DFT results

HSE06-D3(BJ)//r2SCAN+rVV10 run on a-HfO2:OH (6.7 per nm²) with O-Ru(dmpd)* from the O-H* + Ru(dmpd)2 → O-Ru(dmpd)* + Hdmpd step, H2 adsorbed, simulation cell cross-section 1.19 nm² (remark: not checked against measurements; one patch of a glass that a learned potential made; the precursor's own reaction is doubtful) finished: molecular adsorption energy (negative if bound) = -0.37 eV
rev-vdW-DF2//r2SCAN+rVV10 run on bare TiN(100), tricarbonyl(trimethylenemethane)ruthenium adsorbed on a full inhibitor layer of methanesulfonic acid (bound by MeSO3H → CH3SO3* + ½ H2; 5.6 per nm²), 1.78 nm² cell (remark: not checked against measurements; its electronic state is in doubt) finished: molecular adsorption energy (negative if bound) = -0.33 eV
rev-vdW-DF2//r2SCAN+rVV10 run on clean W(110), (tert-butylimido)tris(dimethylamido)tantalum adsorbed on a full inhibitor layer of butanethiol (bound by BuSH → C4H9S* + ½ H2; 6.1 per nm²), simulation cell cross-section 1.48 nm² (remark: not checked against measurements) finished: molecular adsorption energy (negative if bound) = -0.52 eV
rev-vdW-DF2//r2SCAN+rVV10 run on amorphous Si3N4 with 4.3 NH2 and 4.3 NH per nm², tricarbonyl(1,3-cyclohexadiene)ruthenium adsorbed on a full inhibitor layer of acetic acid (bound by AcOH + NH2* → C2H3O2* + NH3; 4.3 per nm²), 1.16 nm² cell (remark: not checked against measurements; one patch of a glass that a learned potential made; the slab has a lower form) finished: molecular adsorption energy (negative if bound) = -0.63 eV
rev-vdW-DF2//r2SCAN+rVV10 run on clean Ru(0001), bis(ethylcyclopentadienyl)ruthenium adsorbed on a full inhibitor layer of phenylphosphonic acid (bound by PhPO3H2 → PC6H6O3* + ½ H2; 1.9 per nm²), simulation cell cross-section 1.57 nm² (remark: not checked against measurements) finished: molecular adsorption energy (negative if bound) = -1.04 eV
optB88-vdW//r2SCAN+rVV10 run on amorphous MoO3 with 4.1 OH per nm² (a model of molybdenum's native oxide), carrying the product of Mo(MeCp)(CO)2(NO) → Mo(MeCp)(CO)(NO)* + CO, H2 adsorbed, simulation cell cross-section 1.46 nm² (remark: not checked against measurements; one patch of a glass that a learned potential made; the precursor's own reaction is doubtful) finished: molecular adsorption energy (negative if bound) = -0.11 eV
rev-vdW-DF2//r2SCAN+rVV10 run on amorphous SiO2 with 4.1 OH per 100 Å² of surface, bis(cyclopentadienyl)nickel adsorbed on a full inhibitor layer of (dimethylamino)trimethylsilane (bound by SiMe3(NMe2) + H* → SiC3H9* + C2H7N; 2.8 per nm²), less one molecule per cell,, simulation cell cross-section 1.45 nm² (remark: not checked against measurements; one patch of a glass that a learned potential made; the slab has a lower form) finished: molecular adsorption energy (negative if bound) = -0.63 eV
rev-vdW-DF2//r2SCAN+rVV10 run on clean Cu(111), RuO4 adsorbed on a full inhibitor layer of octylphosphonic acid (bound by OctPO3H2 → PC8H18O3* + ½ H2; 5.4 per nm²), simulation cell cross-section 1.48 nm² (remark: not checked against measurements) finished: molecular adsorption energy (negative if bound) = -0.32 eV